DFT results

Task: estimate the PET-OMat-S (machine-learned potential) result for rhombohedral Ti2RhNiSb2 [R3m].
Answer: minimum optical phonon frequency ω_min at the Γ point (imaginary modes negative) 89.73 cm^-1

Q: What does PBEsol give for monoclinic PtAg3 [C2/m]?
A: The minimum optical phonon frequency ω_min at the Γ point (imaginary modes negative) is 81.08 cm^-1.

Q: What does PBEsol give for monoclinic Ni3AgSn2Sb [Cm]?
A: The minimum optical phonon frequency ω_min at the Γ point (imaginary modes negative) is 78.46 cm^-1.

Q: What does SevenNet-l3i5 (machine-learned potential) give for Mg4VO5 [I4/m] (remark: not the ground state)?
A: The minimum optical phonon frequency ω_min at the Γ point (imaginary modes negative) is 211.2 cm^-1.

Task: estimate the PBEsol result for YScAgCu [F-43m].
Answer: minimum optical phonon frequency ω_min at the Γ point (imaginary modes negative) 67.84 cm^-1

Task: estimate the PET-OMat-S (machine-learned potential) result for hexagonal TaFeB4 [P6/mmm].
Answer: minimum optical phonon frequency ω_min at the Γ point (imaginary modes negative) -149.5 cm^-1

Task: estimate the PBEsol result for tetragonal MgHf2Ni2 [P4/mbm].
Answer: minimum optical phonon frequency ω_min at the Γ point (imaginary modes negative) 55.92 cm^-1

Task: estimate the PBEsol result for tetragonal Rb2TeO2F4 [I4/m].
Answer: minimum optical phonon frequency ω_min at the Γ point (imaginary modes negative) 67.64 cm^-1